When the Mo-N pair (Mo on Ru's site and interstitial N) in Ru (P63/mmc) (96-site supercell, 4.28 Å apart, sharing 1 host neighbour, N beside 6 Ru) is calculated with RPBE on rescaled r2SCAN geometries (remark: not checked against measurements; may not be converged with the k-mesh), the E<sub>bind</sub> (> 0 attractive, < 0 repulsive) is 0.002 eV.